Simulation summary

compound; symmetry; system; functional; remark; result
GaIrRhTi; #119; neutral antisite Rh on the Ti sublattice, 32-atom cell; r2SCAN+SOC; -; DOS within ~0.4 eV of EF 0.320 states/eV per atom
MgTi4O8; F-43m; -; HISS; -; DOS within ~0.4 eV of EF 0.282 states/eV per atom
Al₃Ga₂N₄P; #160; substitutional As impurity at the N site (site 3 of 4), 1 in 12; HISS; -; DOS within ~0.4 eV of EF 0.020 states/eV per atom
Cu₃O₄Ti; #8; substitutional Ni impurity at the Cu site (3-fold site), 1 in 9; HSE06; doubtful: the average over energy may be far from the value at the Fermi level itself, and can even change the other way; "DOS within ~0.4 eV of EF 0.030 states/eV per atom; spin polarization ratio near the Fermi energy -23.94 %"
AgCu₆Ni; #6; neutral vacancy on the Ag sublattice, 32-atom cell; PBEsol; -; DOS within ~0.4 eV of EF 0.472 states/eV per atom
AlCNOTi₄; #44; -; HSE06; -; DOS within ~0.4 eV of EF 0.220 states/eV per atom
LaPtIn3; I4mm; Sn substituting for In (9-fold site), 1 in 15; HSE12s; -; DOS within ~0.4 eV of EF 0.370 states/eV per atom
Cu₇O₁₂Y; #204; neutral vacancy on the O sublattice, 40-atom cell; LDA; -; DOS within ~0.4 eV of EF 0.448 states/eV per atom
CuAl2O4; Fd-3m; W substituting for Al, 1 in 16; AM05; -; "DOS within ~0.4 eV of EF 0.454 states/eV per atom; spin polarization ratio near the Fermi energy -61.67 %; total magnetization of the cell 5 μB; maximum atom-resolved spin moment 0.487 μB"
Co₂MoNi; #119; substitutional Fe impurity at the Mo site, 1 in 9; r²SCAN; -; "DOS within ~0.4 eV of EF 0.700 states/eV per atom; spin polarization ratio near the Fermi energy -9.74 %; total magnetization of the cell 25.45 μB; maximum atom-resolved spin moment 3.076 μB"
ZrAuCu2Ni2; Imm2; -; r²SCAN; doubtful: the average over energy may be far from the value at the Fermi level itself, and can even change the other way; DOS within ~0.4 eV of EF 0.533 states/eV per atom
La₄MgZn; #123; substitutional Al impurity at the Mg site, 1 in 4; HSE06; -; DOS within ~0.4 eV of EF 0.993 states/eV per atom